Q: What does r²SCAN give for nickel at the coincidence-lattice interface of iridium (111) with the (0001) face of β-phase Si₃N₄ (substituting on the most open Ir site, one solute atom per 1.60 nm², matched at 25:3 surface cells, rotated by 30°, Si3N4 strained by 3.2% and 3.2%) (remark: not checked against measurements; an idealized interface, with no sites tried inside the Si3N4)?
A: The segregation energy from a substitutional site in bulk Ir (negative if bound) is -0.46 eV.

Q: What does r²SCAN give for Mo segregant at the O-terminated Ir(111)/SiO₂(0001) coincidence interface (SiO₂ as α-quartz) (substituting for Ir 0.7 Å from the interface plane, one solute atom per 0.83 nm², matched at 13:4 surface cells, rotated by 13.9°, SiO2 strained by -0.4% and -0.4%) (remark: not checked against measurements; an idealized interface, with no sites tried inside the SiO2; the partner has distorted)?
A: The segregation energy from a substitutional site in bulk Ir (negative if bound) is -1.23 eV.